First-principles data

Compound & Space group & System & Theory & Remark & Result \\
\hline
BaCa$_4$Mg & P4/mmm & - & DFT-r2SCAN & - & density of states within about 0.4 eV of the Fermi level 1.092 states/eV per atom \\
TiTa$_4$Mo & P-1 & - & rev-vdW-DF2 & - & density of states within about 0.4 eV of the Fermi level 1.264 states/eV per atom \\
Mg3Pt6CoNi2 & C2/m & - & rev-vdW-DF2 & - & density of states within about 0.4 eV of the Fermi level 0.889 states/eV per atom; spin polarisation near the Fermi level -34.25 %; largest spin moment on one atom 1.842 μB \\
CaMgRh$_2$N$_2$ & Fmmm & - & AM05 & - & density of states within about 0.4 eV of the Fermi level 0.402 states/eV per atom; energy of mixing from CaRhN and MgRhN in the P42/mmc structure 11.50 meV/atom \\
GaAl$_3$As$_4$ & P2/m & - & DFT-PBEsol & - & density of states within about 0.4 eV of the Fermi level 0.317 states/eV per atom \\
TaZr2Si3C6 & P3m1 & - & MN12-SX & doubtful: the average over energy may be far from the value at the Fermi level itself, and can even change the other way & density of states within about 0.4 eV of the Fermi level 0.194 states/eV per atom \\
Ta$_6$CN$_5$ & P-31m & - & vdW-DF-cx & - & density of states within about 0.4 eV of the Fermi level 0.263 states/eV per atom \\
Nb$_2$WPt & Immm & - & DFT-r2SCAN & - & density of states within about 0.4 eV of the Fermi level 0.971 states/eV per atom; highest zone-centre vibration of the computed cell 227.0 cm⁻¹ \\
Ni$_4$CuAgAl$_6$ & C2/m & on the lattice of Ti4CuAgAl6 & DFT-r2SCAN & - & density of states within about 0.4 eV of the Fermi level 0.438 states/eV per atom \\
IrAl & P4/mmm & - & DFT-r2SCAN & - & density of states within about 0.4 eV of the Fermi level 0.323 states/eV per atom \\
Ta4Pt & I4/m & - & DFT-HSE06 & - & density of states within about 0.4 eV of the Fermi level 0.580 states/eV per atom \\
Mg$_3$Pb$_4$S$_7$ & R-3m & +1.5% uniaxial strain along [0001] & optB86b-vdW & - & density of states within about 0.4 eV of the Fermi level 0.046 states/eV per atom \\